Simulation summary

Compound, Symmetry, System, Functional, Remark, Result
trigonal Nb2N, "P-31m, No. 162", Ca substitutional on Nb (Ca(Nb)), r²SCAN, not checked against measurements, "defect formation energy of dissolved Ca, chemical potentials fixed by bulk Ca and bulk Nb 1.55 eV"
hexagonal MoP, "P-6m2, No. 187", "V_Mo–F complex, relative to the vacancy-free host, F adjacent to 2 Mo and 4 P, HF as F source and H2 as by-product, pure Mo as reservoir for the removed Mo", r²SCAN, not checked against measurements, solution energy without ZPE correction 3.74 eV; ZPE-corrected solution energy 3.69 eV
tetragonal Al3Ru2, "I4/mmm, No. 139", Ge substitutional on Ru (Ge(Ru)), RPBE on r2SCAN geometries, not checked against measurements, "defect formation energy of dissolved Ge, chemical potentials fixed by bulk Ge and bulk Ru 2.29 eV"
W2C, P-31m, "interstitial O, most stable site, O next to 4 W and 3 C, O taken from H2O with release of H2", r²SCAN, not checked against measurements, solution energy without ZPE correction 1.99 eV; ZPE-corrected solution energy 1.79 eV
Ir atom inserted into amorphous TiSi2O6, -, "+1 charge state, Fermi level at the middle of the gap, averaged over supercells using the most stable site in each", r2SCAN+rVV10 on r2SCAN geometries, not checked against measurements; a learned potential made the glass, heat of solution relative to bulk Ir 3.08 eV; formation energy with μ_Ir set to the energy of an isolated Ir atom -4.50 eV
tetragonal WSi2, "I4/mmm, No. 139", Be substitutional on Si (Be(Si)), PBEsol on r2SCAN geometries, not checked against measurements; may not be converged with the cell's size, "defect formation energy of dissolved Be, chemical potentials fixed by bulk Be and bulk Si 0.41 eV"
cubic CoSi, "P2_13, No. 198", "V_Si–Cl complex, Cl adjacent to 7 Co and 3 Si, including the cost of creating the vacancy, HCl as Cl source with H2 as by-product, elemental reservoir for the removed Si", r²SCAN, not checked against measurements, solution energy without ZPE correction 5.71 eV; ZPE-corrected solution energy 5.71 eV
TaN, P-62m, "interstitial I, most stable site, I taken from I2 gas", RPBE on rescaled r2SCAN geometries, "not checked against measurements; the small cell strains the interstitial, raising its energy", solution energy without ZPE correction 12.31 eV; solution energy with zero-point vibrational energy (ZPVE) evaluated at the r2SCAN level 12.35 eV
hexagonal HfB2, "P6/mmm, No. 191", Sn interstitial (Sn(i)), RPBE on r2SCAN geometries, not checked against measurements; may not be converged with the cell's size; it pushes an atom of B off its site, heat of solution of Sn from bulk tin 13.37 eV
NiSi, Pnma, Rh on Ni's site, PBEsol on r2SCAN geometries, not checked against measurements, "defect formation energy of dissolved Rh, chemical potentials fixed by bulk Rh and bulk Ni -0.50 eV"
Ni3Al, Pm-3m, "N trapped at a vacancy of Ni, N next to 5 Ni, including the vacancy's formation, N taken from N2 gas, removed Ni referred to the pure element", PBEsol on rescaled r2SCAN geometries, "not checked against measurements; run without spin, though r2SCAN would give the crystal moments", solution energy without ZPE correction 0.71 eV; solution energy with zero-point vibrational energy (ZPVE) evaluated at the r2SCAN level 0.75 eV
hexagonal TaSi2, "P6_222, No. 180", vanadium substitutional on Si, RPBE on r2SCAN geometries, not checked against measurements, "defect formation energy of dissolved V, chemical potentials fixed by bulk V and bulk Si 1.25 eV"
hexagonal AlTi2C, "P6_3/mmc, No. 194", Zn interstitial (Zn(i)), optB86b-vdW on r2SCAN geometries, not checked against measurements, heat of solution of Zn from bulk zinc 0.48 eV
Ir atom inserted into amorphous MgSiO3, -, "+2 charge state, Fermi level at the middle of the gap, averaged over supercells using the most stable site in each", PBEsol on r2SCAN geometries, not checked against measurements; a learned potential made the glass, heat of solution relative to bulk Ir 5.24 eV; formation energy with μ_Ir set to the energy of an isolated Ir atom -3.13 eV
cubic AlOs, "Pm-3m, No. 221", "Si substitutional on Al (Si(Al)), chemical-potential range limited by precipitation of the pure elements or by vacancies forming spontaneously, without other compounds as competing phases", RPBE on r2SCAN geometries, not checked against measurements, heat of solution of bulk silicon at the Os-rich limit -0.95 eV; heat of solution of bulk silicon at the Al-rich limit -0.23 eV
orthorhombic TiSi, "Pnma, No. 62", Mg substitutional on Si (Mg(Si)), r²SCAN, not checked against measurements, "defect formation energy of dissolved Mg, chemical potentials fixed by bulk Mg and bulk Si 2.72 eV"